orthorhombic Y$_{2}$ScInN$_{4}$ (space group No. 25), Cd replacing In (Cd$_\text{In}$), 1 in 4 by M05-2X (remark: doubtful: the k-mesh, or the interpolation on it, may be too coarse) -> calculated widest DOS gap near the Fermi level E$_{F}$ 3.120 eV, total spin magnetic moment of the cell 0.000 μ_B, maximum site-projected spin moment 0.000 μ_B
triclinic Cd$_{2}$B$_{2}$O$_{5}$ (cadmium pyroborate) (space group No. 2) by HSE06 -> calculated widest DOS gap near the Fermi level E$_{F}$ 4.315 eV, calculated occupied-unoccupied gap 4.315 eV
TlSe-type KInS$_{2}$ (space group No. 140), neutral native K interstitial (K$_\text{i}$), 32-atom cell by r²SCAN -> calculated widest DOS gap near the Fermi level E$_{F}$ 2.542 eV, calculated occupied-unoccupied gap 0.000 eV
monoclinic ordered GaP$_{0.75}$As$_{0.25}$ (space group No. 9) by PBEsol -> calculated widest DOS gap near the Fermi level E$_{F}$ 1.058 eV, calculated occupied-unoccupied gap 1.058 eV; vs experimental value: GaP0.75As0.25 (alloy, F-43m): band gap = 2.12 eV (300 K, indirect, single-crystal epitaxial film, optical measurement)